compound & functional & remark & real part of the refractive index at 633 nm \\
\hline
amorphous B43Si30H27 at 2.060 g/cm³ & r2SCAN with HSE06's shift & a learned potential made the glass; this method failed a lab check: refractive index & 3.237 \\
glassy 60In2O3–40Ga2O3 (mol%) & r2SCAN with HSE06's shift & a learned potential made the glass & 2.058 \\
glassy Si0.86La0.14O0.261N1.113 & r2SCAN with HSE06's shift & a learned potential made the glass & 2.035 \\
glassy 50.5ZnO–20.9SiO2–9.9In2O3–18.7MgO (mol%) & r2SCAN with HSE06's shift & a learned potential made the glass & 1.858 \\